Computed values

Within rev-vdW-DF2 on r2SCAN+rVV10 geometries, the reaction La-O + H2 → La-H + H-O of one molecule with one La-O bond in amorphous La2Si2O7 network (averaged over 3 representative bonds) (remark: the same calculation in r2SCAN+rVV10 missed its lab check on reaction energies; a learned potential made the glass; the search is unsure in glasses with a metal; many such bonds gave no path; at some sites the attacked bond doesn't fully break) is found to have a ΔE_rxn (vs. free molecule + empty glass, negative = favourable) of 1.71 eV.

1L CuInP2Se6 (CuInP2S6 prototype) (Pup state at a biaxial strain of +4%, relaxed from a polar geometry) was studied in HSE06 on r2SCAN+rVV10 geometries (remark: not checked against measurements), where its valence band edge Ev(K) relative to the vacuum above the top surface equals -6.199 eV and its energy of the conduction band bottom at the zone centre with the top-side vacuum level set to zero equals -4.578 eV.

Within HSE06+D3(BJ)//r2SCAN+rVV10, Mg_6 on clean rutile TiO2(110) (most stable structure located, not reacted with the substrate) (remark: the same calculation in r2SCAN+rVV10 missed its lab check; a larger cell may hold a lower, longer shape; rests on an intact structure that is metastable against reacting with the surface; the program warned about an electronic state; depends on the slab's thickness) is found to have a binding energy per atom relative to isolated adatoms (positive = bound) of 0.24 eV, a per-atom atomisation energy of the adsorbed cluster into gas-phase atoms, leaving the clean slab of 2.04 eV and an E_frag (4 + 2 atoms, fragments adsorbed) of -0.68 eV.

Within r2SCAN, an In atom (bonded to 6 O; 3.94 Å from the defect) at an O vacancy holding one H (charge +1; as H on metal; the missing O was bonded to 2 Ga; nearest metals Ga at 1.8 Å, Ga at 2.4 Å, Zn at 2.7 Å, Ga at 2.9 Å and Zn at 3.0 Å) in amorphous phase of In-Ga-Zn-O with 1:4:1 cation stoichiometry (remark: such values missed their lab check, which had only other elements; a learned potential made the glass) is found to have a ¹¹⁵In quadrupolar coupling constant C_Q of 258 MHz and an electric field gradient asymmetry parameter of 0.82.

Within LAK on r2SCAN geometries, a Ga atom (bonded to 4 O; 3.17 Å from the defect) at interstitial H (charge -1; as H on metal; nearest metals Zn at 1.6 Å, Zn at 1.8 Å, Ga at 3.2 Å, Ga at 3.4 Å and Zn at 3.5 Å) in amorphous Ga-Zn-O with Ga:Zn = 1:2 (remark: such values missed their lab check; a learned potential made the glass; usually not the lowest form at this charge; includes a lasting rearrangement of the glass) is found to have a ⁷¹Ga quadrupolar coupling constant C_Q of 23.7 MHz.

Within RPBE//rev-vdW-DF2, the reaction Sc(Me-amd)Cp2* → Sc(cyclo[CCHCHCHCH])(Me-amd)(Cp)* + H* on Al/Sc-terminated Al3Sc(111) precovered with 6.9 CH3 per nm² (2.03 nm² cell, Me-amd: N,N'-dimethylacetamidinate) is found to have an ETS − E(gas-phase reactant) of 3.35 eV.

the reaction Ta(NH2)Cp2* + H* → Ta(NH2)(Cp)* + CpH* on N-terminated ε-TaN(10-11) was studied in harmonic transition-state theory on optB88-vdW//rev-vdW-DF2 (remark: the same calculation in rev-vdW-DF2 missed its lab check on barriers; only an estimate, as no saddle converged), where its lg(kf/s⁻¹) at 200 °C, site-normalised, unit coverages equals -6.3, its lg(kf/s⁻¹) at 300 °C, site-normalised, unit coverages equals -2.9, its lg(kf/s⁻¹) at 400 °C, site-normalised, unit coverages equals -0.5 and its log10 of the backward rate constant in site⁻¹ s⁻¹ at 300 °C and unit coverages equals -4.5.

Within HSE06 on r2SCAN geometries, an In atom (with a share of the trapped electrons; neighbours O at 2.09, 2.22, 2.24 and 2.27 Å; nearest metal Ga at 2.66 Å; 2.82 Å from the defect) at an O vacancy holding one H (charge -1; as H on metal; the missing O was bonded to 1 In and 2 Ga; nearest metals Ga at 2.0 Å, Ga at 2.2 Å, In at 2.3 Å, In at 2.8 Å and In at 3.5 Å) in amorphous In-Ga-O with In:Ga = 1:1 (remark: such values missed their lab check, which had only other elements; a learned potential made the glass; metals trap two of the electrons, and in HSE06 such forms are almost never as stable as charge +1; includes a lasting rearrangement of the glass) is found to have a ¹¹⁵In quadrupolar coupling constant C_Q of -227 MHz and an electric field gradient asymmetry parameter of 0.26.

Within rev-vdW-DF2, the cleavage of the acetylacetonate ligand from adsorbed Al(C2H5)(acac) on Al/Ru-terminated RuAl(110) (both fragments remaining adsorbed) (acac: acetylacetonate) (remark: DFT didn't follow the whole path) is found to have an Al-O bond length in the transition state (breaking bond) of 2.11 Å, a magnitude of the imaginary vibrational wavenumber at the saddle point, slab kept rigid of 163 1/cm, a q_Bader(ads) at the TS of -0.46 e and a ΔZPE‡ (forward) of 0.01 eV.

Within PBEsol, an adsorbed rhenium cluster of 2 atoms on clean RuO2(110) (lowest-energy configuration found, surface reaction allowed) (remark: it reacts with the surface, and a lower structure may well be missing; the slab's magnetism may be an artefact) is found to have a minimum Re–Re distance within the cluster of 2.61 Å, a minimum distance to surface O atoms of 1.69 Å, a total Bader charge of the cluster of 2.76 e, a ms of the cluster (Hirshfeld, net) of 0.0 μ_B and a cluster–support adhesion energy, E_adh (gas-phase cluster fixed in the adsorbed geometry as reference, positive for binding) of 13.45 eV.

Within HISS, the arsenic–vacancy complex (As_Ga–V_Ga) in zincblende gallium arsenide (space group F-43m) (μ_tot(q = -1) = 0 μB, μ_tot(q = -2) = 1 μB) (remark: such values missed their lab check) is found to have a vertical photoluminescence energy for electron capture at charge -1 of 0.07 eV, a vertical defect-to-conduction-band transition energy, initial charge -2 of 0.45 eV, a vertical emission energy for radiative hole capture at charge state -2 of 1.27 eV and a vertical photoionisation energy for hole release from charge state -1 of 1.65 eV.

Within HSE06 on r2SCAN geometries, an O atom (bonded to 2 Ga and 1 Zn; 3.14 Å from the defect) at an O vacancy holding one H (charge -1; as H on metal; the missing O was bonded to 2 Ga and 1 Zn; nearest metals Ga at 1.7 Å, Zn at 2.0 Å, Ga at 2.5 Å, Zn at 3.0 Å and Ga at 3.1 Å) in amorphous Ga-Zn-O with Ga:Zn = 2:1 (remark: such values missed their lab check; a learned potential made the glass; metals trap two of the electrons) is found to have a ¹⁷O quadrupolar coupling constant C_Q of 5.64 MHz.

Within r2SCAN+rVV10, initially clean Rh(111) after adsorption of 8.0 S atoms per nm² (in-plane supercell area: 0.75 nm2) (remark: r2SCAN+rVV10's magnetism here may be an artefact) is found to have a mean Bader atomic charge qB of added fcc-site S bonded to 3 neighboring Rh of -0.23 e and a mean sulfur–rhodium bond length for added sulfur bound to 3 rhodium atoms in a face-centered cubic hollow site of 2.249 Å.

The reaction SnH2* → SnH* + H* (decomposition of an adsorbed fragment; the group's H moves to a surface Ge atom that is two bonds from its site) bridging the two atoms of one dimer (Ge and Ge) on Si(001)-2×1 slab with Ge as its top layer and no other adsorbates (computational cell spanning 2.36 nm^2) was studied in RPBE//r2SCAN+rVV10 (remark: r2SCAN+rVV10 missed its lab check on barriers), where its energy barrier equals 0.46 eV and its barrier ΔE‡ to the back reaction equals 0.91 eV.

Within r2SCAN, the 10 O atoms (those within 4 Å of the defect) at an O vacancy (charge +2; the missing O was bonded to 2 In, 1 Ga and 1 Zn; nearest metals Ga at 2.1 Å, Zn at 2.4 Å, In at 2.4 Å, In at 2.7 Å and Ga at 3.0 Å) in amorphous phase of In-Ga-Zn-O with 2:1:2 cation stoichiometry (remark: not checked against measurements; a learned potential made the glass; includes a lasting rearrangement of the glass; without the cell's charged background, about 0.2 eV higher per unit of positive charge) is found to have a mean initial-state O 1s core-level shift (CLS) in binding energy vs. the same atoms without the defect of 0.24 eV.

A Ga atom (bonded to 4 O; 3.18 Å from the defect) at an O vacancy (charge +2; the missing O was bonded to 1 Ga and 3 Zn; nearest metals Zn at 2.2 Å, Ga at 2.2 Å, Zn at 2.2 Å, Zn at 2.6 Å and Ga at 3.2 Å) in amorphous phase of In-Ga-Zn-O with 2:1:3 cation stoichiometry was studied in r2SCAN (remark: not checked against measurements; a learned potential made the glass; includes a lasting rearrangement of the glass; without the cell's charged background, about 0.2 eV higher per unit of positive charge; with the core hole its sign may differ), where its Ga 1s binding energy shift in the initial-state approximation, relative to the Ga mean in the pristine film equals 0.29 eV and its defect-induced initial-state shift in the Ga 1s binding energy of the same atom equals 0.07 eV.

Within HISS, Sn on Zr's site in monoclinic ZrO2 (space group P21/c) (net spin 1 μB at charge +1 and 0 μB at charge 0) (remark: such values missed their lab check) is found to have a ħω_eff, charge state q = +1, along the +1/0 configuration coordinate of 33 meV, a lattice relaxation energy in charge state 0, starting from the relaxed structure of charge state +1 of 1.42 eV, a Huang–Rhys factor in charge state 0, starting from the geometry of charge state +1 of 36, a ħω_eff, charge state q = 0, along the +1/0 configuration coordinate of 35 meV and a 0 K emission peak width (FWHM) for capture of a CBM electron by the +1 charge state of 0.58 eV.

V_Ga close to the coherent Al0.25Ga0.75N/GaN(0001) heterointerface, Al0.25Ga0.75N strained to GaN (6.1 Å deep in Al0.25Ga0.75N, from interface 2 (N-polar (000-1) GaN against Al0.25Ga0.75N), 4-fold N coordinated) was studied in HSE06 (remark: one site in one model; the defect moves or rebonds away from this site), where its total spin magnetization in charge state +2 equals 1 μ_B, its closest N–N distance across the vacancy at charge +2 equals 1.43 Å and its largest atomic Hirshfeld spin population, on N, charge state +2 equals 0.59 μ_B.

The aluminum interstitial in 4H-silicon carbide (4H host, orientation-averaged, defect in the +1 charge state, scattering by free electrons and holes omitted) was studied in HSE06 (partly with r2SCAN force constants) + T-matrix and Boltzmann transport (remark: the same calculation in r2SCAN missed its lab check on dopants that give free carriers; the defect's scattering is probably a little low; from a small supercell, whose images affect the defect strongly), where its concentration of defects at which the phonon thermal conductivity at room temperature falls by 10% equals 4.4e+18 cm^-3 and its concentration of defects at which the phonon thermal conductivity at room temperature falls by 50% equals 7.4e+19 cm^-3.

The Al solute atom at the (111) surface of iridium (space group Fm-3m) (unreconstructed stepped (332) surface, 12.5 Å wide terraces, close-packed B steps with triangular microfacets, one first-layer Ir at the step bottom replaced by Al every 8.1 Å along the step) was studied in PBEsol, where its vertical distance above the unrelaxed step edge equals -2.09 Å, its lateral distance from the unrelaxed step edge (positive towards the lower terrace) equals 0.91 Å and its shortest Al-Ir interatomic distance equals 2.59 Å.

Within DD-PBE0 on HSE06 geometries, the magnesium–magnesium complex (Mg_Al–Mg_Al) in α-aluminum oxide (space group R-3c) (charge 0, spin 1, about Ci symmetry, nucleus: O with 2 Al at 1.84 to 1.96 Å and 2 Mg at 2.01 to 2.25 Å, with the most spin, mean of 2 alike) is found to have an a_iso(¹⁷O) of -24.4 MHz, a uniaxial hyperfine constant b of the oxygen-17 nucleus (A∥ = a + 2b) of -59.9 MHz, a ¹⁷O quadrupole coupling constant of -14.1 MHz and a net spin within the atom's Voronoi cell of 0.777 electrons.

Sn on Zn's site near the interface of amorphous Al2O3 on ZnO(11-20) (2.3 Å into the ZnO from interface 1) was studied in HSE06 (remark: one site in one model; one charge is only metastable; this method missed its lab check), where its thermodynamic charge transition level ε(+2/+1) referenced to the ZnO valence band maximum equals 2.62 eV, its thermodynamic charge transition level ε(+2/0) referenced to the ZnO valence band maximum equals 2.58 eV and its thermodynamic charge transition level ε(+1/0) referenced to the ZnO valence band maximum equals 2.53 eV.

the P21/c monoclinic phase of ZrO2 with Tb dopants at 18.8% of cation sites and charge-neutralizing O vacancies at 4.69% of sites (fully relaxed, single Zr26Tb6O61 SQS) was studied in r2SCAN+rVV10, where its crystallographic density equals 6.176 g cm⁻³ and its effective polar phonon frequency equals 333 1/cm.

Within rev-vdW-DF2, ClF3(ads) on clean Ta(110) (coverage 0.81 per nm², reacted: split into Cl (on Ta) and 3 × F (on Ta), 3 Cl-F bonds opened) (remark: the same calculation in r2SCAN+rVV10 missed its lab check) is found to have an energy of reactive adsorption from the gas phase, negative for exothermic adsorption of -14.78 eV.